DFT results

At the DFT-r2SCAN level, P trapped at a vacancy of Nb in NbAl3 (I4/mmm) (P next to 8 Al) (remark: not checked against measurements) shows a binding energy of interstitial P to the vacancy (positive if they attract, without zero-point energy) of 3.72 eV and a binding energy of interstitial P to the vacancy (positive if they attract, with zero-point energy) of 3.74 eV.
According to RPBE on rescaled r2SCAN geometries, one P atom captured by the Si monovacancy in WSi2 (I4/mmm, tetragonal) (P next to 5 W and 9 Si) (remark: not checked against measurements) has a binding energy of interstitial P to the vacancy (positive if they attract, without zero-point energy) of 7.52 eV and a binding energy of interstitial P to the vacancy (positive if they attract, with zero-point energy from r2SCAN) of 7.54 eV.
According to RPBE, P trapped at a vacancy in Ni (Fm-3m) (ferromagnetic, P next to 12 Ni) (remark: not checked against measurements) has a binding energy of interstitial P to the vacancy (positive if they attract, without zero-point energy) of 3.27 eV and a binding energy of interstitial P to the vacancy (positive if they attract, with zero-point energy) of 3.32 eV.